{"compound": "rhombohedral Cu3Si2(10-11) slab", "space_group": "R-3m", "system": "9.3 Å thin film", "method": "vdW-DF-C09", "work function [eV]": 4.58}
{"compound": "Pd5Ag2", "space_group": "C2/c", "method": "HSE06", "density of states within about 0.4 eV of the Fermi level [states/eV per atom]": 0.812}
{"compound": "monoclinic Sr2Pd2Zn3", "space_group": "C2/m", "method": "MACE-MPA-0 (machine-learned potential)", "bulk modulus [GPa]": 46}
{"compound": "tetragonal In8N3As5", "space_group": "I-4m2", "system": "neutral As monovacancy (V_As) (site 1 of 2), vs. pure elements, 32 atoms/cell", "method": "r2SCAN", "formation energy [eV]": 1.50}
{"compound": "rhombohedral MnIn2GeO6", "space_group": "R3", "system": "Sb-on-Mn substitution (Sb_Mn), 1 out of 4", "method": "PBEsol", "remark": "doubtful: the moment doesn't fit the electron count, so bands are partly filled on this k-mesh", "density of states within about 0.4 eV of the Fermi level [states/eV per atom]": 0.052, "spin polarisation near the Fermi level [%]": -13.47, "net spin moment of the cell [μB]": 14.94, "largest spin moment on one atom [μB]": 4.147}
{"compound": "rhombohedral VHf2TaC4", "space_group": "R-3m", "system": "neutral interstitial N atom (N_i), 32-atom supercell", "method": "HISS", "density of states within about 0.4 eV of the Fermi level [states/eV per atom]": 0.218}
{"compound": "Ru2Ir3Zn", "space_group": "P4/mmm", "system": "(110) surface, 7.6 Å film", "method": "HSEsol", "density of states within about 0.2 eV of the Fermi level [states/eV per atom]": 0.721}
{"compound": "monoclinic GaBPSb", "space_group": "Cm", "system": "Ge-on-P substitution (Ge_P) (next to 1 B), 1 out of 6", "method": "HSE06", "remark": "doubtful: it includes the strain energy of another functional's geometry", "substitution energy [eV]": 1.35}
{"compound": "orthorhombic Fe3Al2B2(110) slab", "space_group": "Cmmm", "system": "5.7 Å thin film", "method": "r2SCAN", "density of states within about 0.2 eV of the Fermi level [states/eV per atom]": 0.463, "spin polarisation near the Fermi level [%]": -6.75, "largest spin moment on one atom [μB]": 2.518}
{"compound": "Ca2MnWO6", "space_group": "P21/c", "system": "Nb substituting for W, 1 in 4", "method": "r²SCAN+rVV10", "remark": "not the ground state", "net spin moment of the cell [μB]": 19, "largest spin moment on one atom [μB]": 4.175}
{"compound": "SrCa2Ga2", "space_group": "I4/mmm", "system": "(100) surface, 14.5 Å film", "method": "PBEsol", "theoretical band gap [eV]": 0.00}
{"compound": "SrAl", "system": "slab cut parallel to the (10-10) plane, thickness ≈ 12 Å, In substituted for the outermost Al", "method": "TM", "density of states within about 0.2 eV of the Fermi level [states/eV per atom]": 0.987}